Hf3TiCN3 (Pmmm) | PET-OMAD-S (machine-learned potential) | shear modulus (Hill average): 163.2 GPa | Young's modulus (Hill average): 401.5 GPa | Poisson's ratio (Hill average): 0.230 | longitudinal speed of sound in a polycrystal: 6.255 km/s | transverse speed of sound in a polycrystal: 3.706 km/s | elastic Debye temperature: 547.3 K